Calculated properties

orthorhombic SbTaSe₄ in Cmmm; r2SCAN+SOC; electronic DOS in a window of about ±0.2 eV centered on the Fermi energy: 0.208 states/eV per atom
hexagonal CuIn₂GeO₆ in P6̄m2, (112̄0)-plane biaxial strain: +1.5%; DFT (LDA); net spin moment: 0.10 μ_B/atom